r2SCAN meta-GGA predicts that RbMnO2 (P-1) (remark: not the ground state) has a formation energy per atom of -2.0 eV/atom. r2SCAN meta-GGA gives Mg3YZn3 (P63/m) a formation energy per atom of -0.2 eV/atom. rVV10 predicts that TaTiNb4Ge4 (P4/m, #83) (remark: doubtful: it includes the strain energy of another functional's geometry) has a formation energy per atom of -0.4 eV/atom. r²SCAN+D3(BJ) predicts that ordered Si0.75Ge0.25S2 (P1, #1) has a formation energy per atom of -0.7 eV/atom. PET-MAD-S 1.6 (machine-learned potential) gives Y4Au5In (P4/mmm, #123) a formation energy per atom of -0.8 eV/atom. r²SCAN+rVV10 predicts that VNi6Si (P4/mmm, #123) has a formation energy per atom of -0.3 eV/atom. DFT (PBEsol) gives Ir2Si (Pnma) a formation energy per atom of -0.5 eV/atom. r2SCAN meta-GGA predicts that ThPbI5Br (Cc) has a formation energy per atom of -1.4 eV/atom. GAM predicts that ordered Hf0.5Zr0.5N (P63/mmc, #194) (remark: doubtful: it includes the strain energy of another functional's geometry) has a formation energy per atom of -1.1 eV/atom. r2SCAN meta-GGA gives WPt12 (Im-3) a formation energy per atom of -0.1 eV/atom. optB88-vdW gives LaNiRuGe2 (I-4m2, #119) (remark: doubtful: it includes the strain energy of another functional's geometry) a formation energy per atom of -0.6 eV/atom. r²SCAN+rVV10 predicts that LaNi4Si2 (I4/mcm, #140) has a formation energy per atom of -0.6 eV/atom. r2SCAN meta-GGA gives Y4SnSbSe2 (P2/m, #10) a formation energy per atom of -1.6 eV/atom. SevenNet-l3i5+D3(BJ) (machine-learned potential) gives BaSr2Nb2O8 (R3m, #160) a formation energy per atom of -2.9 eV/atom. HSE06 hybrid DFT gives Sr3AlO (Pm-3m, #221) a formation energy per atom of -1.2 eV/atom. rev-vdW-DF2 predicts that BaPdAgZn (R3m, #160) (remark: doubtful: it includes the strain energy of another functional's geometry) has a formation energy per atom of -0.4 eV/atom. r2SCAN meta-GGA predicts that Hf5C4N (C2/m) has a formation energy per atom of -1.3 eV/atom. HSE06 hybrid DFT predicts that HfZr3Mo4Si4 (Pm) (remark: doubtful: it includes the strain energy of another functional's geometry) has a formation energy per atom of -0.8 eV/atom. PET-MAD-S 1.6+D3(BJ) (machine-learned potential) gives ordered Hf0.5Zr0.5S0.5Se1.5 (Cm, #8) a formation energy per atom of -1.6 eV/atom. WC predicts that RbCdInBr6 (P312) (remark: doubtful: it includes the strain energy of another functional's geometry) has a formation energy per atom of -1.2 eV/atom. DFT (PBEsol) predicts that HfTiMoNi (F-43m, #216) has a formation energy per atom of -0.2 eV/atom. r2SCAN meta-GGA gives Y2Ni2Cu3 (C2/m, #12) a formation energy per atom of -0.2 eV/atom. MACE-MPA-0 (machine-learned potential) predicts that CoNi2Al2 (I4/mmm, #139) has a formation energy per atom of -0.5 eV/atom. PET-OMat-S (machine-learned potential) gives BaRh2Sb (R-3m, #166) a formation energy per atom of -0.5 eV/atom.